DFT results

* strontium cadmium platinum oxide (Sr3CdPtO6) (R-3c), evaluated at temperature T = 300 K: r²SCAN lattice thermal conductivity along the a axis within a single 100 nm grain 2.7 W/m-K, lattice thermal conductivity κ_L of an individual 100 nm crystallite along the b axis 2.7 W/m-K, c-axis lattice thermal conductivity of a single 100 nm grain 4.3 W/m-K
* silver copper aluminum sulfide (AgCuAl2S4) (I-42m), evaluated at temperature T = 300 K: r²SCAN lattice thermal conductivity along the a axis within a single 100 nm grain 3.1 W/m-K, lattice thermal conductivity κ_L of an individual 100 nm crystallite along the b axis 3.1 W/m-K, c-axis lattice thermal conductivity of a single 100 nm grain 0.93 W/m-K